Calculated properties

LAK on r2SCAN geometries predicts that an In atom (bonded to 6 O; to 5 O without the defect; 2.59 Å from the defect) at interstitial H (charge -1; as a hydroxyl; nearest metals Zn at 2.4 Å, Zn at 2.4 Å, In at 2.5 Å, Ga at 2.6 Å and In at 2.6 Å) in a-InGaZnO4 cooled at a rate of 270 × 10¹² K/s (remark: such values missed their lab check, which had only other elements; a learned potential made the glass; metals trap two of the electrons, and in HSE06 such forms are almost never as stable as charge +1; the sign means little, as η is near 1) has a quadrupole coupling C_Q of ¹¹⁵In of -130 MHz. r2SCAN gives an In atom (bonded to 4 O; 3.05 Å from the defect) at an O vacancy holding one H (charge -1; as H on metal; the missing O was bonded to 3 In; nearest metals In at 2.1 Å, In at 2.1 Å, In at 3.1 Å, In at 3.6 Å and Ga at 3.7 Å) in amorphous multicomponent oxide with In, Ga and Zn cations in a mole ratio of 10:1:1 (remark: such values missed their lab check, which had only other elements; a learned potential made the glass; it may ionize in a larger cell; metals trap two of the electrons, and in HSE06 such forms are almost never as stable as charge +1; includes a lasting rearrangement of the glass) a quadrupole coupling C_Q of ¹¹⁵In of 263 MHz and a field-gradient asymmetry η of 0.36. r2SCAN predicts that an In atom (bonded to 5 O; 3.72 Å from the defect) at an O vacancy holding one H (charge +1; as H on metal; the missing O was bonded to 1 In, 1 Ga and 1 Zn; nearest metals Zn at 1.8 Å, Ga at 2.0 Å, In at 2.7 Å, Zn at 3.3 Å and Zn at 3.4 Å) in amorphous multicomponent oxide with In, Ga and Zn cations in a mole ratio of 5:1:6 (remark: such values missed their lab check, which had only other elements; a learned potential made the glass) has a quadrupole coupling C_Q of ¹¹⁵In of -258 MHz and a field-gradient asymmetry η of 0.61. LAK on r2SCAN geometries predicts that an In atom (bonded to 6 O; 3.93 Å from the defect) at an O vacancy holding two H (charge 0; as two H on metals; the missing O was bonded to 4 In; nearest metals In at 2.0 Å, In at 2.1 Å, In at 2.9 Å, In at 3.2 Å and In at 3.6 Å) in amorphous In2O3 (remark: such values missed their lab check, which had only other elements; a learned potential made the glass; the structure isn't a minimum in HSE06) has a quadrupole coupling C_Q of ¹¹⁵In of -183 MHz. r2SCAN gives an In atom (bonded to 6 O; 3.46 Å from the defect) at interstitial H (charge -1; as a hydroxyl; nearest metals Ga at 2.4 Å, Ga at 2.5 Å, In at 2.7 Å, Ga at 2.8 Å and In at 3.0 Å) in a-InGaO (In:Ga = 3:1) (remark: such values missed their lab check, which had only other elements; a learned potential made the glass; it may ionize in a larger cell; metals trap two of the electrons, and in HSE06 such forms are almost never as stable as charge +1; includes a lasting rearrangement of the glass) a quadrupole coupling C_Q of ¹¹⁵In of 118 MHz and a field-gradient asymmetry η of 0.54. LAK on r2SCAN geometries gives an In atom (bonded to 6 O; 3.03 Å from the defect) at interstitial H (charge -1; as H on metal; nearest metals Zn at 1.6 Å, Ga at 1.8 Å, In at 3.0 Å, Zn at 3.5 Å and In at 3.5 Å) in amorphous multicomponent oxide with In, Ga and Zn cations in a mole ratio of 2:1:2 (remark: such values missed their lab check, which had only other elements; a learned potential made the glass; usually not the lowest form at this charge; includes a lasting rearrangement of the glass) a quadrupole coupling C_Q of ¹¹⁵In of -163 MHz. LAK on r2SCAN geometries predicts that an In atom (bonded to 6 O; to 7 O without the defect; 2.47 Å from the defect) at an O vacancy holding one H (charge +1; as H on metal; the missing O was bonded to 2 In, 1 Ga and 1 Zn; nearest metals Zn at 2.0 Å, In at 2.1 Å, Ga at 2.3 Å, In at 2.5 Å and Zn at 3.2 Å) in amorphous multicomponent oxide with In, Ga and Zn cations in a mole ratio of 3:1:2 (remark: such values missed their lab check, which had only other elements; a learned potential made the glass) has a quadrupole coupling C_Q of ¹¹⁵In of 234 MHz. r2SCAN gives an In atom (bonded to 5 O; 3.73 Å from the defect) at interstitial H (charge -1; as a hydroxyl; nearest metals In at 2.6 Å, In at 2.7 Å, In at 2.8 Å, In at 2.8 Å and Zn at 3.1 Å) in amorphous In-Ga-Zn oxide (In:Ga:Zn = 4:2:3) (remark: such values missed their lab check, which had only other elements; a learned potential made the glass; it may ionize in a larger cell; metals trap two of the electrons, and in HSE06 such forms are almost never as stable as charge +1; includes a lasting rearrangement of the glass) a quadrupole coupling C_Q of ¹¹⁵In of -108 MHz and a field-gradient asymmetry η of 0.17. LAK on r2SCAN geometries gives an In atom (bonded to 6 O; 3.63 Å from the defect) at an O vacancy holding two H (charge 0; as two H on metals; the missing O was bonded to 4 In; nearest metals In at 2.2 Å, In at 2.2 Å, In at 2.2 Å, In at 2.3 Å and In at 3.7 Å) in amorphous In-Ga-Zn oxide (In:Ga:Zn = 4:1:1) (remark: such values missed their lab check, which had only other elements; a learned potential made the glass; includes a lasting rearrangement of the glass) a quadrupole coupling C_Q of ¹¹⁵In of -181 MHz. LAK on r2SCAN geometries gives an In atom (bonded to 6 O at 2.10 to 2.46 Å) in amorphous multicomponent oxide with In, Ga and Zn cations in a mole ratio of 1:2:1 (pristine, quenched model 4) (remark: such values missed their lab check, which had only other elements; a learned potential made the glass) a quadrupole coupling C_Q of ¹¹⁵In of -216 MHz. r2SCAN gives an In atom (bonded to 5 O; 2.95 Å from the defect) at interstitial H (charge -1; as H on metal; nearest metals Ga at 1.6 Å, Zn at 1.9 Å, Zn at 2.3 Å, In at 3.0 Å and Zn at 3.2 Å) in amorphous multicomponent oxide with In, Ga and Zn cations in a mole ratio of 1:1:2 (remark: such values missed their lab check, which had only other elements; a learned potential made the glass; usually not the lowest form at this charge; includes a lasting rearrangement of the glass) a quadrupole coupling C_Q of ¹¹⁵In of -128 MHz and a field-gradient asymmetry η of 0.77. HSE06 on r2SCAN geometries gives an In atom (with a share of the trapped electrons; neighbours O at 2.09, 2.20 and 2.33 Å; nearest metal In at 3.11 Å; 2.05 Å from the defect) at an O vacancy holding one H (charge -1; as H on metal; the missing O was bonded to 3 In; nearest metals In at 2.0 Å, In at 2.0 Å, In at 2.2 Å, In at 3.3 Å and In at 3.8 Å) in amorphous In-Zn oxide (In:Zn = 2:1) (remark: such values missed their lab check, which had only other elements; a learned potential made the glass; the structure isn't a minimum in HSE06; it may ionize in a larger cell; metals trap two of the electrons, and in HSE06 such forms are almost never as stable as charge +1; includes a lasting rearrangement of the glass) a quadrupole coupling C_Q of ¹¹⁵In of -376 MHz and a field-gradient asymmetry η of 0.39. r2SCAN predicts that an In atom (bonded to 5 O; 2.77 Å from the defect) at interstitial H (charge -1; as a hydroxyl; nearest metals Zn at 2.4 Å, In at 2.7 Å, Ga at 2.7 Å, Zn at 2.7 Å and In at 2.8 Å) in amorphous multicomponent oxide with In, Ga and Zn cations in a mole ratio of 1:3:2 (remark: such values missed their lab check, which had only other elements; a learned potential made the glass; metals trap two of the electrons, and in HSE06 such forms are almost never as stable as charge +1; includes a lasting rearrangement of the glass) has a quadrupole coupling C_Q of ¹¹⁵In of 290 MHz and a field-gradient asymmetry η of 0.72. r2SCAN predicts that an In atom (bonded to 5 O; 2.57 Å from the defect) at interstitial H (charge -1; as a hydroxyl; nearest metals Ga at 2.5 Å, In at 2.6 Å, Ga at 2.8 Å, In at 3.2 Å and In at 3.3 Å) in a-InGaO (In:Ga = 1:1) (remark: such values missed their lab check, which had only other elements; a learned potential made the glass; metals trap two of the electrons, and in HSE06 such forms are almost never as stable as charge +1) has a quadrupole coupling C_Q of ¹¹⁵In of -145 MHz and a field-gradient asymmetry η of 0.58. HSE06 on r2SCAN geometries gives an In atom (bonded to 5 O at 2.04 to 2.22 Å) in amorphous multicomponent oxide with In, Ga and Zn cations in a mole ratio of 2:1:1 (pristine, quenched model 2) (remark: such values missed their lab check, which had only other elements; a learned potential made the glass) a quadrupole coupling C_Q of ¹¹⁵In of 270 MHz. r2SCAN predicts that an In atom (bonded to 6 O at 2.04 to 2.39 Å) in a-InZnO (In:Zn = 5:1) (pristine, quenched model 1) (remark: such values missed their lab check, which had only other elements; a learned potential made the glass; the sign means little, as η is near 1) has a quadrupole coupling C_Q of ¹¹⁵In of -227 MHz and a field-gradient asymmetry η of 0.92.